the surface reaction Si2H6_ad → SiH3SiH2_ad + H_ad on Si-terminated WSi2(112) (tetragonal phase) in the presence of 8.0 coadsorbed Cl per nm² (supercell area of 1.24 nm²) was studied in optB88-vdW//rev-vdW-DF2 (remark: the same calculation in rev-vdW-DF2 missed its lab check on clean surfaces' barriers; the surface itself rearranges; the layer has a lower arrangement that the search missed; the saddle has no imaginary mode on a rigid slab; may include a further rebuilding of the surface), where its activation energy from the adsorbed reactant equals 0.88 eV. Within LAK on r2SCAN geometries, an O atom (bonded to 2 In and 1 Ga; to 2 In and 2 Ga without the defect; 3.26 Å from the defect) at an O vacancy (charge 0; the missing O was bonded to 2 In and 2 Zn; nearest metals In at 1.6 Å, In at 1.8 Å, Zn at 2.3 Å, Zn at 2.5 Å and Zn at 3.2 Å) in amorphous mixed oxide of indium, gallium and zinc in the atomic proportions 3:1:1 (remark: such values missed their lab check; a learned potential made the glass; includes a lasting rearrangement of the glass) is found to have an electric quadrupole coupling constant C_Q of the O-17 nucleus of 2.79 MHz. a shorted capacitor of wurtzite Al0.86B0.14N (0001) between MoSi2(110) electrodes (8 cation planes thick, ordered alloy with zigzag chains of the rarer cation, tetragonal MoSi2 strained to fit the film, abrupt single-domain model, planes counted from the interface that the polarization points away from) was studied in r2SCAN+rVV10 (remark: not checked against measurements; an electrode reconstructed), where its average Bader charge of the cations in cation plane 1 equals 2.36 e, its average Bader charge of the cations in cation plane 2 equals 2.36 e, its average Bader charge of the cations in cation plane 3 equals 2.36 e, its average Bader charge of the cations in cation plane 4 equals 2.36 e, its average Bader charge of the cations in cation plane 5 equals 2.36 e and its average Bader charge of the cations in cation plane 6 equals 2.36 e. Within rev-vdW-DF2, atomic Cl adsorbed on Al/Rh-terminated RhAl(110) precovered with 4.9 AlCl per nm² (1.01 nm² cell) (remark: an adsorbed state may be short-lived) is found to have a shortest Cl–Al bond length between adsorbate and surface of 2.35 Å and a shortest Cl–Rh bond length between adsorbate and surface of 2.61 Å. Within r2SCAN+rVV10, Sn-substituted Pca2₁ HfO2, 6.25% of cation sites ((001)-oriented film at -2% epitaxial strain, biaxial, one Hf30Sn2O64 special quasirandom structure, uniform switching through the Pbcm phase, oxygen ions passing through the cation planes) (remark: not checked against measurements) is found to have a ferroelectric switching barrier of 143.8 meV per formula unit, a ΔE(reversed − initial), same dopant site occupancy of 0.2 meV per formula unit and a c-axis spontaneous polarization, half the polarization change on switching of 67.8 μC/cm². Within r2SCAN+rVV10, the band of the symmetric C-H stretch of CH3 bonded to O (2 modes per cell) at the reacting site after the step O-H* + SiPh(OMe)3 → O-SiPh(OMe)2* + MeOH on hydroxylated α-Al2O3(0001) (15.3 bridging OH/nm²) (1.4 nm² surface cell) (remark: such values missed their lab check in r2SCAN+rVV10; the product may have lower forms) is found to have an intensity-weighted average harmonic wavenumber of 2997 cm-1, a band position with Morse anharmonic correction of 2863 cm-1 and a ν̃_harm with H replaced by ²H of 2145 cm-1. Within PW6B95-D3(BJ)//ωB97X-D3(BJ), the gas-phase conversion of Sc(N(CH3)2)3 to Sc(N(CH3)2)2(SiH3) by SiH4 with elimination of HN(CH3)2 (remark: not checked against measurements) is found to have a ΔHr(T = 298 K) of 87.3 kJ/mol. The reaction O-H* + AlMe3 → O-AlMe2* + CH4 (first ligand exchange) on Si0.5Ge0.5(100), with OH on each dimer's Si and H on its Ge, on alternate sides of the row (1.22 nm² cell) was studied in r2SCAN+rVV10 (remark: one random arrangement of the alloy), where its d(H–C) at the TS (bond formed) equals 1.54 Å, its d(Al–O) at the TS (bond formed) equals 1.86 Å, its TS bond length of the O–H bond that is cleaved equals 1.14 Å, its TS bond length of the Al–C bond that is cleaved equals 2.09 Å and its lower bound on ν_imag at the transition state equals 1081 cm-1. The complex formed by a missing nitrogen atom and hafnium on the aluminum site (V_N–Hf_Al) in w-aluminum nitride (lowest-energy configuration for each charge state) was studied in HSE06 hybrid DFT (remark: not checked against measurements), where its formation enthalpy change ΔHf of the defect (q = +1, EF = E_VBM) at -1.5% hydrostatic volumetric strain equals 105 meV, its formation enthalpy change ΔHf of the defect (q = +1, EF = E_VBM) at +1.5% hydrostatic volumetric strain equals -108 meV, its strain-induced shift in formation energy under -2% in-plane biaxial strain on (001), q = +1, EF = E_VBM equals 170 meV, its strain-induced shift in formation energy under +2% in-plane biaxial strain on (001), q = +1, EF = E_VBM equals -208 meV, its formation energy at -1% strain under [100] uniaxial stress relative to the unstrained crystal, charge state +1, energetically most favourable orientation, Fermi level at the valence band maximum equals 6 meV and its formation energy at +1% strain under [100] uniaxial stress relative to the unstrained crystal, charge state +1, energetically most favourable orientation, Fermi level at the valence band maximum equals -76 meV. Within r2SCAN+rVV10 + harmonic transition-state theory on rescaled r2SCAN geometries and vibrations, B migration by the interstitial mechanism in NbAl3 (I4/mmm) (in the fastest direction, nearly isotropic, under 1 bar each of B2H6 and H2, as if the solution stayed dilute and no compound formed) (remark: not checked against measurements) is found to have a log₁₀[Φ/(atoms m⁻¹ s⁻¹)] at 100 °C of -24.1, a log₁₀[Φ/(atoms m⁻¹ s⁻¹)] at 400 °C of -1.0 and a log₁₀[Φ/(atoms m⁻¹ s⁻¹)] at 800 °C of 10.1. Within CCSD(T)//ωB97X-D3(BJ), the reaction of SiCl2F2 with HF to form SiClF3 and HCl in the gas phase (remark: the same calculation in ωB97M-V missed its lab check on activation energies) is found to have an activation enthalpy at 298 K relative to the separated reactants on the singlet surface of 116.0 kJ/mol. Ge–Ge bond rupture on HF2⁻ attack in aqueous medium (germanium represented by the cluster Ge(GeH3)(OH)2–GeH3) (associative attack at 1 molar etchant, with 3 more water molecules included explicitly) was studied in B3LYP-D4/C-PCM (remark: this method missed its lab check; ωB97M-V's barriers for Ge and SiGe are far above those from measured etch rates), where its rise in G at 25 °C evaluated between the same two points as the ωB97M-V barrier equals 118.9 kJ/mol. Within r2SCAN ΔSCF on r2SCAN+rVV10 geometries, a C atom (in C2H6Al; bonded to 3 H and Al; one of 2 alike) of the adsorbed product of the step S-H* + AlMe3 → S-AlMe2* + CH4 on (SH + H)/Ge(100)-(2×1) (one pair per dimer, all SH on one side of the row) (surface concentration Γ = 0.78 nm⁻²) (remark: not checked against measurements; the product may have lower forms) is found to have a C 1s CLS (reference: C bonded to 3 H and Al in TMAl gas) of -1.35 eV, a C 1s core-electron binding-energy shift excluding final-state relaxation, relative to C coordinated by 3 H and Al in gas-phase AlMe₃ of 0.06 eV and a screening contribution to the C 1s CLS relative to gas-phase trimethylaluminum (C bonded to 3 H and Al) of -1.41 eV. Within harmonic transition-state theory on rev-vdW-DF2, the fragmentation SiH3SiH(a) → SiH3(a) + SiH(a) on (210)-oriented HfSi with silicon termination (axis convention b < c < a) (remark: this method missed its lab check on barriers; an adsorbate has partly split) is found to have a base-10 logarithm of the forward reaction rate constant in s⁻¹ at 200 °C of 6.6, a base-10 logarithm of the forward reaction rate constant in s⁻¹ at 300 °C of 7.7 and a base-10 logarithm of the forward reaction rate constant in s⁻¹ at 400 °C of 8.4. MgO(111) pre-hydroxylated to 13.1 bridging OH/nm², with 9.8 OH/nm² subsequently displaced by F (0.92 nm² supercell) was studied in r2SCAN+rVV10, where its E_VBM − E_vac for the upper half of the slab equals -6.82 eV. chlorine-doped c-SrTiO3 (Pm-3m) (Cl on 4.17% of O sites, 2.1×10²¹ Cl atoms per cm³) (periodically repeated neutral dopants, lattice constants fixed at the undoped r2SCAN values, no SOC) was studied in LAK on r2SCAN geometries (remark: not checked against measurements; forms that distort the whole host were lower), where its rigid-band EF − E_CBM of the pure host at equal electron concentration equals 0.214 eV and its DOS(EF) of the pristine host under equivalent rigid-band electron doping equals 1.7e+22 per eV per cm³.